compound; case; functional; remark; result
an isolated pair of neutral Ca and Ir atoms; lowest electronic state found, relative to the separate atoms; scalar-relativistic Hartree-Fock; "not checked against measurements; lacks spin-orbit coupling, which matters here"; "E_int at R = 1.6 Å 9.391 eV; E_int at R = 1.8 Å 4.687 eV; E_int at R = 2 Å 2.534 eV"
isolated system of one neutral yttrium atom and one neutral rhodium atom; lowest potential curve found, separated-atom asymptote set to zero; scalar-relativistic ωB97M-V; not checked against measurements; "E_int at R = 1.3 Å 38.23 eV; E_int at R = 1.4 Å 21.20 eV; E_int at R = 1.5 Å 10.58 eV; E_int at R = 1.6 Å 4.033 eV; E_int at R = 1.8 Å -2.196 eV; E_int at R = 2 Å -4.052 eV"
isolated system of one neutral calcium atom and one neutral niobium atom; lowest potential curve found, separated-atom asymptote set to zero; scalar-relativistic MP2; not checked against measurements; "E_int at R = 0.9 Å 194.9 eV; E_int at R = 1 Å 124.7 eV; E_int at R = 1.1 Å 81.16 eV; E_int at R = 1.2 Å 53.22 eV; E_int at R = 1.3 Å 34.88 eV; E_int at R = 1.4 Å 22.63 eV"
isolated system of one neutral silicon atom and one neutral silver atom; lowest potential curve found, separated-atom asymptote set to zero; scalar-relativistic PBE0; not checked against measurements; "E_int at R = 0.2 Å 11682.1 eV; E_int at R = 0.25 Å 7173.3 eV; E_int at R = 0.3 Å 4744.0 eV; E_int at R = 0.35 Å 3306.4 eV; E_int at R = 0.4 Å 2336.2 eV; E_int at R = 0.45 Å 1672.4 eV"
isolated system of one neutral hydrogen atom and one neutral neon atom; lowest potential curve found, separated-atom asymptote set to zero; scalar-relativistic ωB97M-V; not checked against measurements; "E_int at R = 0.6 Å 13.96 eV; E_int at R = 0.7 Å 8.712 eV; E_int at R = 0.8 Å 6.045 eV; E_int at R = 0.9 Å 4.479 eV; E_int at R = 1 Å 3.404 eV; E_int at R = 1.1 Å 2.592 eV"
isolated system of one neutral vanadium atom and one neutral strontium atom; lowest potential curve found, separated-atom asymptote set to zero; scalar-relativistic r2SCAN; "not checked against measurements; r2SCAN's free V atom has a configuration that isn't the lowest in CCSD(T)"; "E_int at R = 1.5 Å 14.62 eV; E_int at R = 1.6 Å 9.389 eV; E_int at R = 1.8 Å 3.669 eV; E_int at R = 2 Å 1.232 eV; E_int at R = 2.2 Å 0.114 eV; E_int at R = 2.4 Å -0.407 eV"
an isolated pair of neutral Cu and Pt atoms; lowest electronic state found, relative to the separate atoms; scalar-relativistic PBE0; not checked against measurements; "E_int at R = 0.8 Å 445.6 eV; E_int at R = 0.9 Å 266.1 eV"
isolated system of one neutral lithium atom and one neutral scandium atom; lowest potential curve found, separated-atom asymptote set to zero; scalar-relativistic Hartree-Fock; not checked against measurements; "E_int at R = 0.07 Å 8116.4 eV; E_int at R = 0.1 Å 4823.3 eV; E_int at R = 0.125 Å 3409.5 eV; E_int at R = 0.15 Å 2539.8 eV; E_int at R = 0.2 Å 1553.4 eV; E_int at R = 0.25 Å 1015.2 eV"